First-principles data

CdTe (Pa-3)
functional: r²SCAN+rVV10
density: 6.34 g/cm³
formation energy ΔEcp relative to the most competing phases: 58 meV/atom
crystal binding energy relative to isolated atoms: 2.36 eV per atom
experimental value: CdTe (F-43m): density = 5.86 g/cm³ (300 K); CdTe (ZnS type, F-43m): cohesive energy = 99 kcal/mol (atomization enthalpy at 298 K, thermochemical cycle)

tetragonal Rh7PdZn6Te (P4mm)
functional: DFT-r2SCAN
density: 10.35 g/cm³
crystal binding energy relative to isolated atoms: 3.95 eV per atom
density of states at the Fermi level: 0.408 per eV per atom

CoAl2O4 spinel
functional: r²SCAN+U+rVV10
density: 4.44 g/cm³
formation energy ΔEcp relative to the most competing phases: -46 meV/atom
experimental value: density = 4.5 g/cm³ (spinel, X-ray density)

anti-Ruddlesden-Popper Sr4P2O (I4/mmm)
functional: DFT-r2SCAN
density: 3.85 g/cm³
formation energy ΔEcp relative to the most competing phases: -30 meV/atom
crystal binding energy relative to isolated atoms: 4.18 eV per atom

orthorhombic Y2CrO6 (Pnma)
functional: DFT-r2SCAN
density: 4.51 g/cm³
formation energy ΔEcp relative to the most competing phases: -35 meV/atom
crystal binding energy relative to isolated atoms: 6.23 eV per atom

La3InO6 (Cmc21)
functional: DFT-r2SCAN
density: 6.33 g/cm³
formation energy ΔEcp relative to the most competing phases: 29 meV/atom
crystal binding energy relative to isolated atoms: 6.33 eV per atom

Mg3Sc4O9 (C2/m)
functional: DFT-PBEsol
density: 3.87 g/cm³
formation energy ΔEcp relative to the most competing phases: 100 meV/atom

tetragonal CoNi2Ga4 (I4/mmm)
functional: DFT-r2SCAN
density: 8.19 g/cm³
formation energy ΔEcp relative to the most competing phases: 84 meV/atom
crystal binding energy relative to isolated atoms: 3.90 eV per atom
density of states at the Fermi level: 0.40 per eV per atom

monoclinic Mo5P6 (Pm)
functional: DFT-r2SCAN
density: 6.67 g/cm³
formation energy ΔEcp relative to the most competing phases: 46 meV/atom
crystal binding energy relative to isolated atoms: 5.03 eV per atom
density of states at the Fermi level: 0.34 per eV per atom

orthorhombic Cu2ThSe3 (Cmcm)
functional: DFT-r2SCAN
density: 7.58 g/cm³
formation energy ΔEcp relative to the most competing phases: 61 meV/atom
crystal binding energy relative to isolated atoms: 4.60 eV per atom

monoclinic Ba2Ir3O10 (C2/m)
functional: DFT-r2SCAN
density: 8.59 g/cm³
formation energy ΔEcp relative to the most competing phases: 28 meV/atom
crystal binding energy relative to isolated atoms: 5.08 eV per atom
density of states at the Fermi level: 0.17 per eV per atom

orthorhombic LiAgAu2Ti2O6 (Ama2)
functional: DFT-r2SCAN
density: 7.96 g/cm³
formation energy ΔEcp relative to the most competing phases: -2 meV/atom
crystal binding energy relative to isolated atoms: 5.17 eV per atom